Calculated properties

We ran PBE on LaTmO3 [Pnma] (remark: 4f levels left out) and found that its calculated band gap is 4.42 eV.